Calculated properties

- orthorhombic Cu4 Ge2 Sn2 Tb3 (Immm), pair: Ge Sn: PET-OMat scaled to r²SCAN, in a cluster expansion on structures that the potential relaxed and DFT didn't order–disorder temperature TOD from a cluster expansion fitted to ML-potential energies and scaled to DFT 1610 K, antisite concentration at 1000 K from a DFT-scaled cluster expansion of a machine-learned potential 9.4 %, DFT-scaled ordering energy (ML potential cluster expansion) 35 meV/atom
- tetragonal Mg1 Sn2 Sr1 Zn1 (P4/nmm), pair: Mg Zn: PET-MAD scaled to r²SCAN, in a cluster expansion on structures that the potential relaxed and DFT didn't order–disorder temperature TOD from a cluster expansion fitted to ML-potential energies and scaled to DFT 1880 K, antisite concentration at 1000 K from a DFT-scaled cluster expansion of a machine-learned potential 6.2 %, DFT-scaled ordering energy (ML potential cluster expansion) 44 meV/atom